DFT results

Calculations on ZrRuP2 [P63/mmc] with r2SCAN+rVV10 (remark: the magnetic order is undecided) yield a largest local moment of 0.20 Bohr magnetons, a μ_0M_s of 0.01 T, a magnitude of the spin polarisation P at the Fermi energy of 17 % and a FM stabilisation energy against the most favourable competing order of 3 meV per magnetic atom.
Calculations on Cs9SrW5TcO24 [P1] (start: r²SCAN) with GW (G0W0 from r2SCAN) yield a computed VBM–CBM gap of 6.09 eV.
With DFT (r2SCAN), we obtain for Cr2Zn [I4/mmm] a density ρ of 6.86 g cm⁻³ and a cohesive energy per atom of 2.79 eV/atom.
With r2SCAN+rVV10, we obtain for GaP3N6 [P21] a volume per atom of 10.8 Å³ per atom.